Mo3FeLiRb2O12 (Pnma, orthorhombic) by r2SCAN+U -> m_h* along c 3.0 m₀, m_h* along b 29 m₀
Nb5TiSb2 (P-4m2, tetragonal) by r²SCAN -> volume-normalised absorption cross-section of a small spherical particle in water over 400–700 nm 11 μm²/μm³, volume-normalised absorption cross-section of a small spherical particle in water over 700–1350 nm 3.9 μm²/μm³
VInCuO5 (P21/c, monoclinic) by r²SCAN -> atomic volume 12.4 Å³ per atom
ZnNi3Ca2Si4 (P-4m2, tetragonal) by r²SCAN -> unscreened Drude ħω_p 5.22 eV, minimum unscreened plasma energy over polarizations 4.21 eV, lowest-energy plasmon 16.23 eV, quasi-static Q_LSPR (−ε_1/ε_2) at 633 nm 0.52, solar absorptance at zero transmittance 37 %, visible transmittance T_vis at a film thickness of 10 nm 40 %
SrMg3In2 (C2/m) by r²SCAN -> real dielectric function ε_1(633 nm) -5.1, absorptive part ε_2 of the complex permittivity for 633 nm light 23
K2BiMoO8P (Ibca, orthorhombic) by HSE -> calculated energy band gap 4.75 eV
AmAl2AcO6 (P42/ncm, tetragonal) by r²SCAN -> EFG tensor eigenvalue V_zz for Ac 10.2 ×10²¹ V/m², EFG asymmetry parameter η at the Ac site 0.34
NbSeSBr2 (P-1) by r2SCAN+rVV10 -> electron effective mass 1.80 m₀
GeO2 (Ama2) by HSE -> calculated direct band gap 5.81 eV, calculated electronic band gap E_g with SOC included 5.72 eV [observed: GeO2 (amorphous): optical gap 5.63 eV; GeO2 (rutile, P42/mnm): band gap 4.6 eV]
GaMn8Nb3 (P3m1, trigonal) by r²SCAN -> number of electrons in occupied 4p states per Ga atom 2.7, centre of gravity of the occupied Ga 4p states with respect to the Fermi energy -3.37 eV
TaRaF7 (P21/m, monoclinic) by r²SCAN -> electron effective mass 17.00 m₀
LaPO4 (I41/a) by r²SCAN -> m_h (∥ ab) 2.9 m₀, m_h* along c 5.7 m₀
TiLi4F7 (Imm2, orthorhombic) by HSE -> calculated energy band gap 3.34 eV
Ge5Te6 (R-3m) by r2SCAN+rVV10 -> ρλ product along the least favorable axis 33.9 ×10⁻¹⁶ Ω m²
PuGa2MnO8 (Cmmm, orthorhombic) by r²SCAN -> electron m* (∥ c) 1.4 m₀, electron effective mass m_e* along the a direction 1.5 m₀, electron effective mass along [010] 3.5 m₀
FeCuCl4 (P-42c, tetragonal) by r2SCAN+U+rVV10 -> nearest-neighbour bond length d(Fe–Cl) 2.23 Å, nearest-neighbour bond length d(Cu–Cl) 2.28 Å